Simulation summary

hydroxylated wurtzite ZnO(0001), with 5.6 bridging OH per nm², surface Zn atom (bonded to 4 O; 1.2 Å below the adsorbate-free surface's top heavy atom; one of 4 alike) beside reacted SiH2Cl2 (split into ClH2Si (on O) and Cl (on Zn)), coverage 0.92 per nm²
functional: PBEsol ΔSCF on r²SCAN+rVV10 geometries
remark: its lab check passed, but had no case like this; the slab has an unscreened polarization field; the slab's own field lowers the top's lines by roughly 0.2 eV against the substrate's; its calibration, in a metal, may not carry over; other products may be lower
Zn 2p3/2 core ionization energy (relative to the vacuum level of the surface with no adsorbate, calibrated using one experimental peak): 1024.35 eV

MoOF4* on CH3-precovered Mo(110), 7.1 CH3 nm⁻², in-plane cell area 1.12 nm²
functional: rev-vdW-DF2
remark: the layer rearranges into a higher form than its reference, and a lower one may exist
shortest adsorbate-surface Mo-Mo bond length: 2.49 Å
shortest F-Mo distance (adsorbate F, surface Mo): 2.18 Å
shortest O-Mo distance (adsorbate O, surface Mo): 2.07 Å
maximum Mo–F bond distance in the adsorbate: 2.10 Å
Mo–O bond length in the adsorbate: 2.08 Å

amorphous In-Ga-Zn oxide (In:Ga:Zn = 1:4:1), Ga atom (bonded to 5 O; to 4 O without the defect; 2.41 Å from the defect) at interstitial H (charge -1; as a hydroxyl; nearest metals Ga at 2.4 Å, Ga at 2.4 Å, Ga at 2.5 Å, In at 2.6 Å and Ga at 2.8 Å)
functional: r²SCAN
remark: such values missed their lab check; a learned potential made the glass; metals trap two of the electrons, and in HSE06 such forms are almost never as stable as charge +1; includes a lasting rearrangement of the glass
⁷¹Ga quadrupole coupling constant (C_Q): 17.2 MHz
η (EFG): 0.85

hydroxylated m-ZrO2(001) with 7.5 bridging OH/nm², band of the bend of OH bonded to two Zr (the highest in wavenumber of 4 such; one mode per cell) at the reacting site after the step O-H* + MoO2Cl2 → O-MoO2Cl* + HCl, in-plane cell area of 1.1 nm²
functional: GGA-PBEsol
remark: not checked against measurements; the product may have lower forms; rough, from few k-points
sum of the two in-plane components of the infrared intensity per cell: 140 km/mol

silicon oxidation by aqueous H2O2 in the cluster approximation (Si-Si bond of Si(OH)3-SiH2OH), 3 more waters included explicitly, 1 mol dm⁻³ etchant, oxidation proceeds stepwise
functional: r²SCAN-D4/SMD//B3LYP-D4
remark: this method missed its lab check; in ωB97M-V/SMD it lies below a neighboring minimum, so is no barrier from that side
Gibbs free energy of the second transition state (H transfer) relative to the separated reactants at 25 °C: 41.7 kJ mol⁻¹

a bilayer of α-In2Se3-type Al2Se3 (fourfold side up) on α-In2Se3-type Al2Se3 (fourfold side down) in AbBcA BcAaB stacking, sites lettered from the bottom, anions in capitals
functional: DFT-LDA
remark: not checked against measurements
energy of the valence band top measured from the vacuum level above: -4.782 eV
EC − E_vac,top: -3.374 eV

gaseous CrO2(OH)(OiPr)⁺, doublet, cation of: hydroxo(isopropoxo)dioxochromium
functional: ωB97X-D3(BJ)
remark: the ion is at best metastable
zero point energy (ZPE): 3.204 eV

Si0.5Ge0.5(100), with OH on each dimer's Si and H on its Ge, on alternate sides of the row, surface Ge atom (bonded to H, Si and Ge, and to Si of the adsorbate; 1.5 Å below the adsorbate-free surface's top heavy atom) beside reacted SiH2I2 (split into H2ISi (on Ge) and I (on Si)), coverage 0.82 per nm²
functional: r²SCAN on r²SCAN+rVV10 geometries
remark: one random arrangement of the alloy; other products may be lower
Ge Bader charge (ground state): 0.08 e
Bader charge on core-ionised Ge, counting the hole's positive charge: -0.43 e